Crystal, Space group, Case, Functional, Remark, Result
"Cu(110) surface carrying 1.4 adsorbed bromine atoms per nm², with no termination before adsorption", -, A = 0.72 nm² per surface cell, rev-vdW-DF2//r2SCAN+rVV10, r2SCAN+rVV10 missed its lab check on level shifts, vacuum level relative to the Fermi level 5.09 eV; work function shift with respect to the unmodified surface 0.37 eV
cubic W, "Im-3m, #229", "unsupported 0.67-nm-thick nanosheet with (110) faces, made, 3-atomic-layer slab, ordered N adsorption on the top side at a coverage of 7 × 10¹⁴ atoms/cm²", r²SCAN, this method missed its lab check on elements' work functions, (Φ_top + Φ_bottom)/2 5.31 eV
Al, Fm-3m, "free-standing 1.15 nm thick (111) film, 5 atomic layers, with 7.3 H atoms/nm² adsorbed in an ordered layer on the top face", PBEsol on rescaled r2SCAN geometries, this method missed its lab check on elements' work functions, (Φ_top + Φ_bottom)/2 4.05 eV
hexagonal Mo1 P1, "P-6m2, #187", "freestanding [2-1-10]-oriented nanowire, 0.95 nm in diameter,, 16-atom Mo8P8 repeat unit", RPBE on rescaled r2SCAN geometries, this method missed its lab check on elements' work functions, workfunction ϕ 4.32 eV
an adlayer of CH3O on Co/Si-terminated CoSi(100), -, 1.17 nm² cell, rev-vdW-DF2, -, "work function for an areal density of 0.9 adsorbates per nm² 4.46 eV; mean net charge per adsorbate from Bader analysis, coverage 0.9 per nm² -0.77 e; work function for an areal density of 2.6 adsorbates per nm² 4.00 eV; mean net charge per adsorbate from Bader analysis, coverage 2.6 per nm² -0.78 e; work function for an areal density of 5.1 adsorbates per nm² 3.66 eV; mean net charge per adsorbate from Bader analysis, coverage 5.1 per nm² -0.78 e"
overlayer of NO on the Si-terminated hexagonal MoSi2(10-11) surface, -, lateral cell area: 1.07 nm², rev-vdW-DF2, at best metastable in rev-vdW-DF2, "work function for an areal density of 0.9 adsorbates per nm² 5.18 eV; mean net charge per adsorbate from Bader analysis, coverage 0.9 per nm² -2.27 e"
an adlayer of SiCl on Si-terminated TiSi(210) (axes b < c < a), -, 0.97 nm² cell, rev-vdW-DF2, lies above a mixture of thinner and denser layers in rev-vdW-DF2, "work function for an areal density of 3.1 adsorbates per nm² 4.83 eV; mean net charge per adsorbate from Bader analysis, coverage 3.1 per nm² -0.32 e"
SiH* on Ru/Si-terminated RuSi(110) (CsCl-type), -, lateral cell area: 0.97 nm², rev-vdW-DF2, the surface itself rearranges, "work function for an areal density of 6.2 adsorbates per nm² 4.65 eV; mean net charge per adsorbate from Bader analysis, coverage 6.2 per nm² 0.26 e; work function for an areal density of 10.3 adsorbates per nm² 4.63 eV; mean net charge per adsorbate from Bader analysis, coverage 10.3 per nm² 0.20 e; work function for an areal density of 12.3 adsorbates per nm² 4.65 eV; mean net charge per adsorbate from Bader analysis, coverage 12.3 per nm² 0.21 e"